Q: What does LDA give for Cd2 Mg1 Te10 Zn7 (Pm, No. 6) (remark: doubtful: it includes the strain energy of another functional's geometry)?
A: The formation energy referenced to the R3m phases of CdZn4Te5 and CdMg4Te5 is 5.851 meV per atom.